Calculated properties

At the DFT (LDA) level, In-substituted GaN in the layered hexagonal phase, kept flat, with In at 8.33% cation-site occupancy (wz (0001) in-plane lattice, ε∥ = -2%, 1 SQS, Ga44In4N48) (remark: not checked against measurements) shows a relative energy with respect to the wurtzite film of 665.8 meV per formula unit.
According to DFT-HSE06, a palladium atom occupying an indium lattice site (Pd_In) in In3AlAs4 [#215] (ordered phase of the alloy) has a nearest-neighbour Pd–As distance, charge state +1 of 2.44 Å and a displacement of Pd from the lattice site in charge state +1 of 0.08 Å.